Simulation summary

Al7P5As2 (R3m), Ge substituting for As (site 1 of 2), 1 in 8
functional: r²SCAN
remark: doubtful: the moment doesn't fit the electron count, so bands are partly filled on this k-mesh
total magnetization of the cell: 0.556 μ_B
highest spin moment of any atom: 0.129 μ_B

Ba2 Mg2 O1 Sb2 (P63/mmc), neutral magnesium vacancy defect, 42-atom simulation cell
functional: PBEsol
remark: doubtful: the moment doesn't fit the electron count, so bands are partly filled on this k-mesh
total magnetization of the cell: 0.888 μ_B
highest spin moment of any atom: 0.090 μ_B

Al3 As4 Ga1 (P3m1), tin on the gallium site (site 2 of 2), 25% Sn substitution
functional: AM05
remark: doubtful
total magnetization of the cell: 0.195 μ_B
highest spin moment of any atom: 0.033 μ_B

SnGe2N4 (Fd-3m), neutral Ge vacancy, 28-atom cell
functional: TASK
total magnetization of the cell: 4 μ_B
highest spin moment of any atom: 0.558 μ_B

Al6 As5 Ga2 Sb3 (Cm), neutral antimony vacancy defect (site 2 of 3), 48-atom simulation cell
functional: TM
remark: doubtful
total magnetization of the cell: 0.316 μ_B
highest spin moment of any atom: 0.031 μ_B

rhombohedral BiFeO3, chromium on the iron site, 1/6 substitution
functional: BEEF-vdW
total magnetization of the cell: 2 μ_B
highest spin moment of any atom: 3.779 μ_B

fergusonite YNbO4, strontium on the niobium site, 1/4 substitution
functional: r²SCAN
total magnetization of the cell: 3 μ_B
highest spin moment of any atom: 0.593 μ_B

In4Ga2P3As3 (P-4m2), neutral In-on-As antisite (next to 4 Ga), 24-atom cell
functional: PBEsol
remark: doubtful
total magnetization of the cell: 0.221 μ_B
highest spin moment of any atom: 0.034 μ_B